crystal	system	method	remark	result
gaseous Sn(allyl)2	name: bis(allyl)tin	binary-encounter-Bethe (BEB) theory on G0W0 levels//ωB97X-D3(BJ)	this method missed its lab check	peak total electron-impact ionisation cross-section 21.4 Å²
gaseous c-C6H12	name: cyclohexane	binary-encounter-Bethe (BEB) theory on G0W0 levels//ωB97X-D3(BJ)	this method missed its lab check	peak total electron-impact ionisation cross-section 17.1 Å²
gaseous Si(OH)(OMe)2	name: hydroxodimethoxosilicon	binary-encounter-Bethe (BEB) theory on Hartree-Fock orbitals with an ωB97M-V threshold	this method missed its lab check	peak total electron-impact ionisation cross-section 12.7 Å²
gaseous AsH2(vinyl)	name: vinylarsine	binary-encounter-Bethe (BEB) theory on G0W0 levels//ωB97X-D3(BJ)	this method missed its lab check	peak total electron-impact ionisation cross-section 10.2 Å²
gaseous RuI(CO)2	name: dicarbonyliodoruthenium	binary-encounter-Bethe (BEB) theory on G0W0 levels//ωB97X-D3(BJ)	not checked against measurements	peak total electron-impact ionisation cross-section 17.0 Å²; E(σ_max) for electron-impact ionization 72 eV
gaseous YH2(NH2)	name: amidodihydridoyttrium	binary-encounter-Bethe (BEB) theory on G0W0 levels//ωB97X-D3(BJ)	not checked against measurements	peak total electron-impact ionisation cross-section 9.28 Å²; E(σ_max) for electron-impact ionization 62 eV
gaseous TiI2	name: titanium diiodide	binary-encounter-Bethe (BEB) theory on G0W0 levels//ωB97X-D3(BJ)	not checked against measurements	peak total electron-impact ionisation cross-section 15.2 Å²; E(σ_max) for electron-impact ionization 54 eV
gaseous Cu(NEt2)	name: (diethylamido)copper	binary-encounter-Bethe (BEB) theory on G0W0 levels//ωB97X-D3(BJ)	not checked against measurements	peak total electron-impact ionisation cross-section 19.2 Å²; E(σ_max) for electron-impact ionization 80 eV
gaseous PdI	name: palladium monoiodide	binary-encounter-Bethe (BEB) theory on G0W0 levels//ωB97X-D3(BJ)	not checked against measurements	peak total electron-impact ionisation cross-section 12.4 Å²; E(σ_max) for electron-impact ionization 62 eV
gaseous Mo(iPr)F5	name: pentafluoro(isopropyl)molybdenum	binary-encounter-Bethe (BEB) theory on G0W0 levels//ωB97X-D3(BJ)	not checked against measurements	peak total electron-impact ionisation cross-section 18.3 Å²; E(σ_max) for electron-impact ionization 98 eV
gaseous BiF	name: bismuth monofluoride	binary-encounter-Bethe (BEB) theory on Hartree-Fock orbitals with an ωB97M-V threshold	this method missed its lab check	peak total electron-impact ionisation cross-section 5.55 Å²
gaseous MoCl2(OMe)	name: dichloro(methoxo)molybdenum	binary-encounter-Bethe (BEB) theory on G0W0 levels//ωB97X-D3(BJ)	not checked against measurements	peak total electron-impact ionisation cross-section 16.9 Å²; E(σ_max) for electron-impact ionization 73 eV
gaseous W(CO)4(NMe3)	name: tetracarbonyl(trimethylamine)tungsten	binary-encounter-Bethe (BEB) theory on Hartree-Fock orbitals with an ωB97M-V threshold	not checked against measurements	peak total electron-impact ionisation cross-section 26.1 Å²; E(σ_max) for electron-impact ionization 83 eV
gaseous SnMe(OH)2	name: dihydroxo(methyl)tin	binary-encounter-Bethe (BEB) theory on G0W0 levels//ωB97X-D3(BJ)	this method missed its lab check	peak total electron-impact ionisation cross-section 11.3 Å²
gaseous Ir(CO)4	name: tetracarbonyliridium	binary-encounter-Bethe (BEB) theory on G0W0 levels//ωB97X-D3(BJ)	not checked against measurements	peak total electron-impact ionisation cross-section 18.1 Å²; E(σ_max) for electron-impact ionization 86 eV
gaseous GaMeI	name: iodo(methyl)gallium	binary-encounter-Bethe (BEB) theory on Hartree-Fock orbitals with an ωB97M-V threshold	this method missed its lab check	peak total electron-impact ionisation cross-section 11.6 Å²